First-principles data

Sn2SbI (space group P4/mmm, no. 123) by PBE (remark: without LO-TO splitting) → highest Γ-point phonon frequency 111 cm⁻¹